Computed values

CdTe, chlorine-silver pair (Cl_Te–Ag_Cd), charge 0, atom: Te with 1 Ag at 2.71 Å and 3 Cd at 2.80 to 2.82 Å, 2.7 Å from the defect | HSE06 ΔSCF on r2SCAN geometries (remark: such values missed their lab check, which had only other elements) | Te 3d core-level binding energy shift from the defect-free crystal -0.21 eV